1. tetragonal Al2InNi3(110) in P4/mmm, slab thickness = 6.2 Å: LDA workfunction 4.82 eV
2. rhombohedral CuAg(11-20) in R-3m, slab thickness = 8.3 Å: vdW-DF-cx workfunction 4.16 eV
3. trigonal Ga2Au2ScY(11-20) in P-3m1, slab thickness = 4.4 Å: PBEsol workfunction 4.18 eV
4. GeSi8C in R3m, (11-20) surface, 5.6 Å film: r2SCAN workfunction 5.10 eV
5. orthorhombic Ag2FeLa5(010) in Pbam, slab thickness = 18.3 Å: PBEsol workfunction 3.07 eV
6. hexagonal Zn3Mg4(10-11) in P63/m, slab thickness = 7.7 Å: r2SCAN workfunction 3.41 eV
7. tetragonal AuPt2(110) in I4/mmm, slab thickness = 4.0 Å: r2SCAN workfunction 5.68 eV
8. monoclinic Bi2Ir(001) in C2/m, slab thickness = 11.4 Å: r2SCAN workfunction 3.96 eV
9. Ag4Al3, (100) film, about 11 Å thick ({211} on the underlying cubic axes), with Cu for the outermost Ag: N12 workfunction 4.17 eV
10. tetragonal In3TiZr4(100) in I4/mmm, slab thickness = 10.8 Å: r2SCAN+SOC workfunction 3.85 eV
11. tetragonal ScBa2O4(100) in I4/mmm, slab thickness = 8.3 Å: WC workfunction 4.01 eV
12. quaternary Heusler SnCoRhMn(110), slab thickness = 4.3 Å: PBEsol workfunction 4.54 eV
13. hexagonal Pd2Ca6Ge(10-10) in P-62m, slab thickness = 6.7 Å: r2SCAN+SOC workfunction 2.55 eV
14. orthorhombic Al2Ba3Ge2(100) in Immm, slab thickness = 10.8 Å: PBEsol workfunction 2.98 eV
15. cubic AlNiMoTa(110) in F-43m, slab thickness = 6.5 Å: vdW-DF3-opt2 workfunction 4.70 eV
16. AgIn3 in P-6m2, (11-20) surface, 8.1 Å film: r2SCAN (remark: doubtful: the cells may differ in a second way, such as a distortion that only some of them made, so their differences needn't come from the stated change) workfunction 4.04 eV